Simulation summary

Task: estimate the SevenNet-0 (machine-learned potential) result for TiCo7 (P-6m2) (+1.5% biaxial strain in the (0001) plane).
Answer: energy relative to the unstrained cell 5.092 meV/atom and mean in-plane stress, positive in tension 4.685 GPa

Task: estimate the vdW-DF3-opt2 result for Ga<sub>4</sub>BPAs<sub>4</sub> (Imm2, no. 44) (+2% (100) biaxial strain).
Answer: energy relative to the unstrained cell 7.855 meV/atom and mean in-plane stress, positive in tension 3.212 GPa

Task: estimate the SevenNet-0 (machine-learned potential) result for L12 FePt3 (Pm-3m) (+0.8% biaxial strain in the (001) plane) (remark: not the ground state).
Answer: energy relative to the unstrained cell 0.981 meV/atom and mean in-plane stress, positive in tension 1.332 GPa

Q: What does r2SCAN meta-GGA give for Sn<sub>3</sub>Si<sub>6</sub>C (Imm2, no. 44) (+1% (001) biaxial strain)?
A: The energy relative to the unstrained cell is 1.888 meV/atom and the mean in-plane stress, positive in tension is 1.372 GPa.

Q: What does r2SCAN meta-GGA give for Cu<sub>2</sub>CdSnSeTe<sub>3</sub> (Cm, no. 8) (-1% uniaxial deformation along [100])?
A: The energy relative to the unstrained cell is 0.555 meV/atom and the uniaxial stress, positive in tension is -0.599 GPa.

Task: estimate the SevenNet-l3i5 (machine-learned potential) result for manganese aluminum (Pm-3m, no. 221) (+2.4% biaxial strain parallel to (001), zero out-of-plane strain).
Answer: energy relative to the unstrained cell 8.931 meV/atom and mean in-plane stress, positive in tension 4.283 GPa

Q: What does DFT (PBEsol) give for ScGaAl<sub>2</sub>O<sub>6</sub> (P-3m1, no. 164) (-3% uniaxial deformation along [0001])?
A: The energy relative to the unstrained cell is 7.974 meV/atom and the uniaxial stress, positive in tension is -8.212 GPa.

Q: What does PET-OMAD-S (machine-learned potential) give for hexagonal Ti<sub>3</sub>Sn (-2% (0001) biaxial strain)?
A: The energy relative to the unstrained cell is 10.38 meV/atom and the mean in-plane stress, positive in tension is -5.373 GPa.